DFT results

Task: estimate the r2SCAN meta-GGA result for TbCuOS (space group P4/nmm) (remark: no self-trapped carrier was found).
Answer: hole self-trapping energy 0.00 eV

Task: estimate the r2SCAN meta-GGA result for Cu2MgSiTeSe3 (space group Pmn2_1) (remark: no self-trapped carrier was found).
Answer: hole self-trapping energy 0.00 eV

Task: estimate the r2SCAN meta-GGA result for Mg2ZnTe3 (space group Cc) (remark: no self-trapped carrier was found).
Answer: hole self-trapping energy 0.00 eV

Q: What does r2SCAN meta-GGA give for TiSi2O6 (space group C2)?
A: The hole self-trapping energy is 0.518 eV and the depth of the self-trapped hole's level is 1.61 eV.